Task: estimate the HSE result for a V_Si-2H complex near the HfO2/Si(001) interface (3.1 Å deep in Si, interface 1, top HfO2/Si(001) interface) (remark: one site in one model).
Answer: net spin moment (charge state +1) 1 μB and largest Hirshfeld spin of one atom, on Si (charge state +1) 0.30 μB